r²SCAN predicts that lanthanum monogermanide (#63) has a formation energy of -0.9 eV/atom.

r²SCAN+rVV10 gives Zn3AsTe2 (P1) a formation energy of -0.3 eV/atom.